DFT results

[r2SCAN+rVV10] monoclinic SnMgLa₂Te₆ (P2₁/m, monoclinic): ρ_calc = 6.33 g cm⁻³, formation energy ΔE_cp relative to the most competing phases = 48 meV/atom, cohesive energy E_c = 4.08 eV/atom, DOS at E_F = 0.18 per eV per atom